Computed values

Interstitial Ni in rhombohedral LaAlO3 (R-3c) was studied in the study of a defect (r²SCAN, against HSE06's band edges), where its defect formation energy at mid-gap under the most favorable growth conditions equals 4.24 eV and its midgap interstitial formation energy E_form relative to the elemental phase equals 4.24 eV.
As at the Se position in magnesium zinc selenide MgZn2Se3 (Cc, no. 9) was studied in the study of a defect (r²SCAN, against HSE06's band edges, with one trapped carrier's self-interaction removed), where its defect formation energy at mid-gap under the most favorable growth conditions equals 0.78 eV.
Within the study of a defect (r²SCAN, against HSE06's band edges), interstitial H in Hg3CdSe4 (Pmn21) is found to have a defect formation energy at mid-gap under the most favorable growth conditions of 0.67 eV.
Within the study of a defect (r²SCAN, against HSE06's band edges), Mo at the Ta position in Ta3O6N (Cm, no. 8) is found to have a defect formation energy at mid-gap under the most favorable growth conditions of 1.31 eV.